r2SCAN meta-GGA run on CoLiNiO₄ (Imma) finished: ρ = 4.99 g/cc, energy above the lowest-energy combination of other phases = -22 meV atom⁻¹, atomisation energy per atom = 4.67 eV atom⁻¹
r²SCAN+rVV10 run on cubic boron nitride finished: ρ = 3.51 g/cc, energy above the lowest-energy combination of other phases = 22 meV atom⁻¹, atomisation energy per atom = 6.94 eV atom⁻¹ [observed: density 3.45 g/cm³ (zincblende, 298 K), cohesive energy 6.5 eV per atom (cubic, corrected for zero-point energy)]
r2SCAN meta-GGA run on Cr₂O₈Zr (P-3m1) finished: ρ = 3.23 g/cc, energy above the lowest-energy combination of other phases = -28 meV atom⁻¹, atomisation energy per atom = 5.49 eV atom⁻¹
r²SCAN+rVV10 run on CdHg₂S₄Zn (I-42m) finished: ρ = 6.19 g/cc, energy above the lowest-energy combination of other phases = 29 meV atom⁻¹, atomisation energy per atom = 2.63 eV atom⁻¹